crystal & case & method & result \\
\hline
vapor-phase SiCl$_{2}$ insertion into a bond of Ti(CH$_{3}$)Cl$_{3}$ producing Ti(SiCl$_{3}$)(CH$_{3}$)Cl$_{2}$ & - & ωB97X-D3(BJ) & separation in the product of the titanium and chlorine atoms whose bond was cleaved 3.78 Å; Mayer bond index for the cleaved Ti-Cl bond in the product 0.04; r_Ti–Si (new bond, product geometry) 2.51 Å; BO_Mayer(Ti–Si) of the new bond in the product 0.90; r_Si–Cl (new bond, product geometry) 2.04 Å; BO_Mayer(Si–Cl) of the new bond in the product 1.19 \\
vapor-phase SiHCl insertion into a bond of TiCl$_{4}$ producing Ti(SiHCl$_{2}$)Cl$_{3}$ & - & ωB97X-D3(BJ) & bond length r(Ti–Cl) (reactant 1, reacting bond) 2.16 Å; Mayer bond order of the reacting Ti-Cl bond in the first reactant 1.20; Hirshfeld stockholder charge of the first reactant's titanium atom 0.42 e \\
gas-phase protolysis TiCpCl2F + HF → TiCpClF2 + HCl & - & ωB97X-D3(BJ) & bond length r(Ti–Cl) (reactant 1, reacting bond) 2.21 Å; Mayer bond order of the reacting Ti-Cl bond in the first reactant 1.11; Hirshfeld stockholder charge of the first reactant's titanium atom 0.43 e; reacting H-F bond distance in reactant 2 0.93 Å; H–F Mayer bond order in the second reactant (reacting bond) 0.97 \\
transition state of the gas-phase protolysis TiCpCl3 + HBr → TiCpBrCl2 + HCl & on the singlet surface & ωB97X-D3(BJ) & length of the Ti-Cl bond being cleaved 2.48 Å; Mayer bond order of the scissile titanium–chlorine bond 0.70; length of the H-Br bond being cleaved 1.61 Å; Mayer bond order of the scissile hydrogen–bromine bond 0.55; forming Ti–Br bond length 2.78 Å; Ti–Br Mayer bond order (forming bond) 0.54 \\
the gas-phase ligand exchange Ti(CH3)Cl3 + AlCl3 → TiCl4 + Al(CH3)Cl2 & - & ωB97X-D3(BJ) & distance between the newly bonded Ti and Cl atoms in the first product 2.16 Å; Mayer bond order of the first product's new titanium–chlorine bond 1.20; Ti Hirshfeld charge (first product) 0.42 e; length of the newly formed Al–C bond in the second product 1.93 Å; MBO of the newly formed Al–C bond in product 2 1.13; Hirshfeld charge on Al in the second product 0.56 e \\